{"compound": "vacuum-separated Hf0.5Zr0.5O2 (001) slab containing 6 cation planes and constructed from the non-centrosymmetric orthorhombic structure (space group Pca2_1)", "system": "polar axis c, Hf and Zr in alternate planes, with 2 × (F⁻ added on the positive face and O replaced by F on the negative face) per 26 Å² cell, faces named by its polarization as cut", "method": "r2SCAN+rVV10", "remark": "not checked against measurements", "energy of the uncleaved crystal above the bulk monoclinic phase (space group P21/c) [meV per cation]": 39.3}
{"compound": "amorphous indium gallium zinc oxide with an atomic ratio of In:Ga:Zn = 4:2:3", "system": "In atom (bonded to 5 O; to 6 O without the defect; 2.47 Å from the defect) at an O vacancy holding one H (charge +1; as H on metal; the missing O was bonded to 1 In, 1 Ga and 2 Zn; nearest metals Ga at 1.7 Å, Zn at 2.1 Å, In at 2.5 Å, Zn at 2.8 Å and Zn at 3.5 Å)", "method": "HSE06 on r2SCAN geometries", "remark": "such values missed their lab check, which had only other elements; a learned potential made the glass; the sign means little, as η is near 1", "¹¹⁵In nuclear quadrupole coupling constant (C_Q) [MHz]": -294}
{"compound": "Pd3Bi", "space_group": "Pmma", "system": "r2SCAN structure, axes c < b < a", "method": "hybrid DFT (HSE06)", "ρλ along the a axis at constant λ [×10⁻¹⁶ Ω m²]": 19.4, "(ρ₀λ)_b, constant mean free path [×10⁻¹⁶ Ω m²]": 26.1, "resistivity–mean free path product for transport along c, constant-λ approximation [×10⁻¹⁶ Ω m²]": 14.4, "ρλ (constant λ, from direction-averaged σ) [×10⁻¹⁶ Ω m²]": 18.8}
{"compound": "Al2O3 (amorphous) contacted on both sides by TiN(001)", "system": "model's 8 O atoms bonded to four Al in the amorphous Al2O3 in a stack", "method": "PBEsol on r2SCAN geometries", "remark": "atoms' shifts narrowly missed their lab check; one small model of the interface; the stack has a lower, rebuilt form; the shift's zero is unsure by a few tenths of an eV", "average initial-state O 1s chemical shift referenced to the mean peak position in amorphous Al2O3 between 3 and 5.5 Å from the metal [eV]": 0.29, "minimum initial-state O 1s core-level shift relative to the mean line in amorphous Al2O3 3 to 5.5 Å from the metal [eV]": -0.16, "max. initial-state O 1s BE shift vs. the mean BE in a-Al2O3, 3–5.5 Å from the metal [eV]": 0.84}
{"compound": "O interstitial in amorphous Ga-Zn-O (Ga:Zn = 5:1)", "system": "at a site where it rests at charge 0 as a peroxide ion, with O bonded to Ga at 1.94 Å, Ga at 2.27 Å, and O bonded to Ga at 1.92 Å, Zn at 2.25 Å, Ga at 2.32 Å, Fermi level at the conduction band minimum, against ½O2", "method": "DFT (r2SCAN)", "remark": "a learned potential made the glass; not checked against measurements, and a related check on crystals missed; one site in one model", "formation energy in charge state 0 [eV]": 1.16, "formation energy in charge state -2 [eV]": -2.01}
{"compound": "pseudomorphic Ni/Ir(110)", "system": "2 ML coverage", "method": "r2SCAN+rVV10", "work function [eV]": 4.22, "shortest adlayer–Ir(substrate) interatomic distance, first adlayer [Å]": 2.60, "average Bader charge of the first-layer atoms [e]": 0.12, "magnitude of the topmost atomic layer's Hirshfeld magnetic moment per atom (spin only) [μ_B]": 0.91, "surface-layer d-band centre with respect to the Fermi level [eV]": -1.56}
{"compound": "gaseous GaF2(OH)", "system": "name: difluoro(hydroxo)gallium", "method": "ωB97X-D3(BJ)", "zero point energy (ZPE) [eV]": 0.488, "lowest normal-mode frequency (harmonic) [cm-1]": 174, "largest harmonic wavenumber [cm-1]": 3896}
{"compound": "amorphous indium gallium zinc oxide with an atomic ratio of In:Ga:Zn = 1:1:2", "system": "O atom (bonded to 1 In and 3 Zn; 2.69 Å from the defect) at interstitial H (charge -1; as H on metal; nearest metals In at 1.8 Å, In at 2.0 Å, In at 2.9 Å, Zn at 3.0 Å and Zn at 3.0 Å)", "method": "LAK on r2SCAN geometries", "remark": "such values missed their lab check; a learned potential made the glass; usually not the lowest form at this charge; includes a lasting rearrangement of the glass", "nuclear quadrupole coupling constant C_Q of ¹⁷O [MHz]": 1.81}
{"compound": "rearranged OH-bearing amorphous SiO2 surface at an adsorbed HF coverage of 5.5 nm⁻²", "system": "reaction HF(g) → HF(surface, split or whole), surface area of 1.45 nm² per cell", "method": "RPBE//r2SCAN+rVV10", "remark": "not checked against measurements; a rebuilt layer, which a real surface needn't reach; one patch of a glass that a learned potential made", "mean differential reaction energy over the range from zero to this coverage [eV]": -0.56, "average reaction energy from 4.1 per nm² to this coverage [eV]": -0.13}
{"compound": "zircon-type HfSiO4", "system": "Hf vacancy, charge -3, spin 1/2, about Cs symmetry, nucleus: Si with 4 O at 1.58 to 1.66 Å, 3.24 Å from the atom with the most spin", "method": "r2SCAN on HSE06 geometries", "remark": "this charge is never the stable one; the isotropic part lacks core polarization", "isotropic HFCC of ²⁹Si [MHz]": 2.63, "anisotropic ²⁹Si hyperfine constant b (A∥ = a + 2b) [MHz]": -0.26}
{"compound": "one added water molecule (whole or as two hydroxyls) in amorphous In-Zn oxide (In:Zn = 1:3)", "method": "DFT (r2SCAN)", "remark": "a learned potential made the glass; not checked against measurements, and a related check on crystals missed; the sites that gave a value needn't be typical", "standard deviation over sites beside voids of the energy as two hydroxyls less that as the whole molecule [eV]": 0.23}
{"compound": "Ni(PF3)4/NiSi(111) with mixed Ni/Si termination", "method": "RPBE//rev-vdW-DF2", "remark": "the same calculation in rev-vdW-DF2 missed its lab check", "binding energy to the surface (negative if bound) [eV]": 0.25, "formation energy (reference phases: Ni(s), HF(g), PH3(g), H2(g)) [eV]": -5.26}
{"compound": "Ge-substituted NiAl(110) (one Al replaced in the terminating Al/Ni plane)", "method": "BEEF-vdW on rescaled rev-vdW-DF2 geometries", "remark": "the same calculation in rev-vdW-DF2 missed its lab check on pure metals", "ΔE_sub (Ge from Ge(s), Al to Al(s)) [eV]": 0.23, "segregation energy relative to the equivalent site 4.2 Å below the surface (negative if this site is favored) [eV]": -0.90}
{"compound": "Nb(110) + 0.8 Cl nm⁻² (terrace)", "system": "etch step *NbOCl + *Cl → NbOCl2(g) (the Nb is an adatom, and takes Cl from the terrace), surface area of 1.23 nm² per cell", "method": "rev-vdW-DF2//r2SCAN+rVV10", "remark": "not checked against measurements; the open-shell product is less sure", "ΔE to the separated products [eV]": 5.45, "E_des of the gaseous product [eV]": 5.18}
{"compound": "Cr in place of Al at the 180° domain wall on (10-10) in wurtzite AlN", "system": "the zigzag inversion boundary IDB*, charge 0, one defect per 93 Å² of wall, wall moving held flat", "method": "HSE06 on r2SCAN+rVV10 geometries", "remark": "not checked against measurements", "activation energy for the domain wall to step through the defect (easier direction) [eV]": 2.796, "energy barrier for the domain wall to step through the defect in the harder direction [eV]": 3.065, "largest overall uphill energy for the domain wall to get past the defect, easier of the two directions [eV]": 3.337, "Ea for domain-wall motion past the defect (overall, hard direction) [eV]": 3.342, "energy barrier for moving the defect-free domain wall over the same wall area [eV]": 3.071}
{"compound": "H2S adsorbed on fluorinated rutile GeO2(110), with 5.6 terminal F and 5.6 bridging F per nm²", "system": "coverage 0.93 per nm², intact", "method": "r2SCAN+rVV10", "nearest nonbonded approach of adsorbate H to surface F [Å]": 2.23, "largest change in S-H bond length on adsorption [Å]": 0.003}